Calculated properties

4H-silicon carbide in #186, Rh-for-C substitution, 4H structure, k site of the C sublattice, defect charge +1 / PBEsol (partly with r2SCAN force constants) + T-matrix (remark: not checked against measurements; the defect's scattering is probably a little low; a charged defect's resonance can depend on the cell's size; from a small supercell, whose images affect the defect strongly) / lowest phonon scattering resonance frequency (sharp or broad) from phase-shift analysis: 2.4 THz